Simulation summary

* InBa2Ge2 (C2/m): r²SCAN interband part of Im ε(ω) at a photon energy of 0.5 eV 32, interband part of Im ε(ω) at a photon energy of 0.75 eV 15, interband part of Im ε(ω) at a photon energy of 1 eV 10, interband part of Im ε(ω) at a photon energy of 1.25 eV 12, interband part of Im ε(ω) at a photon energy of 1.5 eV 11, interband part of Im ε(ω) at a photon energy of 2 eV 14